Computed values

formula & symmetry & system & theory & E$_{surf}$ [J/m²] \\
\hline
titanium molybdenum germanide (Ti$_2$MoGe$_2$) & P4/mbm, #127 & (211) surface & r2SCAN & 1.76 \\
Li-Rh-In compound Li$_2$RhIn & F$\bar{4}$3m, #216 & (111) surface & r2SCAN & 0.88 \\
Cr3Si & Pm-3n & (321) surface & r2SCAN & 2.47 \\
Nb$_7$B$_6$C$_3$ & Cmmm, #65 & (131) surface & r2SCAN & 2.21 \\
CuGe$_2$As$_3$ & Cc, #9 & (11$\bar{1}$) surface & r2SCAN & 0.71 \\
thulium nickel carbide (TmNiC$_2$) & Amm2, #38 & (100) surface, no spin & r2SCAN & 1.97 \\
silver cadmium tin selenide (Ag$_2$CdSnSe$_4$) & Pm, #6 & (101) surface & r²SCAN+rVV10 & 0.37 \\
Nd2MgTiO6 & P21/c & (111) surface & r2SCAN & 1.34 \\